Calculated properties

- Al5GaS6 (Cm): DFT-r2SCAN (remark: doubtful: it includes the strain energy of another functional's geometry) ΔE_mix vs. C2/m GaS and C2/m AlS -3.485 meV per atom
- Al2GaS3 (C2/m): PBEsol+D3(BJ) (remark: doubtful: it includes the strain energy of another functional's geometry) ΔE_mix vs. C2/m GaS and C2/m AlS -1.744 meV per atom